Q: What does RPBE give for the VPtSi(110) surface (space group F$\bar{4}$3m, #216) (8.2 Å thick)?
A: The calculated band gap is 0.0 eV.

Q: What does HSE03 give for a sheet of SiSSe (space group P3m1) (4 layers)?
A: The calculated band gap is 0.5 eV.